{"formula": "VMoSiGe3", "sg": "Cm", "xc": "DFT-r2SCAN", "volume per atom [Å3/atom]": 14}
{"formula": "CaPbHf2O6", "sg": "Imm2", "case": "(100) in-plane biaxial strain of +3%, no out-of-plane cell relaxation", "xc": "DFT-r2SCAN", "wavenumber of the lowest-lying optical phonon at the Brillouin zone centre (negative if imaginary) [1/cm]": -59.38, "mean clamped-ion dielectric constant": 4.897, "n_avg (long-wavelength limit, mean over directions)": 2.213}
{"formula": "ordered Al0.75In0.25Se", "sg": "Pm-3m", "xc": "DFT-r2SCAN", "N(E) within ~0.4 eV of EF [states/eV per atom]": 0.413, "highest Gamma-point phonon wavenumber of the calculated cell [1/cm]": 179.8, "ΔH_mix relative to InSe (Fm-3m) and AlSe (Fm-3m) [meV per atom]": 42.57}
{"formula": "Sc6Zn2CO", "sg": "Fm-3m", "xc": "MS0", "volume per atom [Å3/atom]": 18}
{"formula": "BaLa2SnO6", "sg": "R3", "case": "uniaxial ε_[0001] = +3%, ε⊥ = 0", "xc": "DFT-r2SCAN", "wavenumber of the lowest-lying optical phonon at the Brillouin zone centre (negative if imaginary) [1/cm]": 68.09, "mean clamped-ion dielectric constant": 3.982, "n_avg (long-wavelength limit, mean over directions)": 1.996, "birefringence (ne − no)": -0.064}
{"formula": "scheelite ScVO4", "case": "(110) in-plane biaxial strain of +2%, no out-of-plane cell relaxation", "xc": "DFT-PBEsol", "total (electronic + ionic) dielectric constant": 27}
{"formula": "Rb3NbSeTe3", "sg": "R3m", "case": "(0001) in-plane biaxial strain of +2.4%, no out-of-plane cell relaxation", "xc": "B1WC", "calculated E_gap [eV]": 2.1}
{"formula": "Sn5SSe2Te2", "sg": "R3m", "xc": "DFT-PBEsol", "wavenumber of the lowest-lying optical phonon at the Brillouin zone centre (negative if imaginary) [1/cm]": 16.66}
{"formula": "Mg2Zn2S3Te", "sg": "P3m1", "case": "at 4 GPa", "xc": "DFT-r2SCAN", "remark": "without LO-TO splitting", "ω_max(Γ) [1/cm]": 433}
{"formula": "BaYLiAg", "sg": "I4/mmm", "xc": "DFT-PBEsol", "volume per atom [Å3/atom]": 28}
{"formula": "ordered Ti4Zn0.5Cd0.5", "sg": "Cmmm", "xc": "DFT-HSE06", "formation energy [eV per atom]": 0.0}
{"formula": "MnGe2I6", "sg": "C2/m", "xc": "r2SCAN+rVV10", "formation energy [eV per atom]": -0.8}
{"formula": "HfSnGe2O8", "sg": "C2/m", "xc": "DFT-r2SCAN", "remark": "without LO-TO splitting", "ω_max(Γ) [1/cm]": 816}
{"formula": "BeCd3Se4", "sg": "I-42m", "xc": "DFT-PBEsol", "remark": "doubtful", "mean clamped-ion dielectric constant": 7.404, "n_avg (long-wavelength limit, mean over directions)": 2.721}
{"formula": "MnGeN2", "sg": "P63/mmc", "case": "on the lattice of CoGeN2", "xc": "DFT-HSE06", "net magnetic moment μ [Bohr magnetons per atom]": 0.8}
{"formula": "Cs3TlF4", "sg": "R3m", "xc": "r2SCAN-L", "formation energy [eV per atom]": -2.5}